{"formula": "Cs₄RbAu₅", "sg": "I4/m", "xc": "HISS", "calculated band gap by HISS [eV]": 2.50, "calculated excess of the least direct gap over the band gap by HISS [eV]": 0.00}